We ran PBE+D3(BJ) on As1 Sb3 Se3 (R3m) (uniaxial strain ε = -1.2% along [1-100]) and found that its mean atomic volume is 28.4 Å³/atom. When Fe1 Mn1 Pt6 (Fm-3m) (at the lattice parameters of MnFeNi<sub>6</sub>) is calculated with DFT-PBE (remark: doubtful), the electronic DOS in a window of about ±0.2 eV centered on the Fermi energy is 0.920 states/eV per atom and the maximum site-projected spin moment is 3.127 μB. We ran DFT-PBE on MnP-type nickel monosilicide (sheared by +6.75% between the [100] and [001] axes) and found that its strain-induced change in total energy is 22.75 meV per atom and its shear stress is 8.748 GPa. We ran DFT-PBE on B2 Fe1 Pd1 (I-4m2) and found that its ρ is 8.274 g/cc, its average nearest-neighbor distance ⟨d<sub>NN</sub>⟩ is 2.000 Å, its cell length a is 3.063 Å, its unit-cell parameter c is 15.73 Å and its mean distance between the palladium site and the 7 closest atoms is 2.369 Å.